Simulation summary

Compound & Symmetry & Method & Hole mass (harmonic mean over directions) [m_e] \\
\hline
Tl$_2$CdGeS$_4$ & I-42m & r²SCAN & 0.786 \\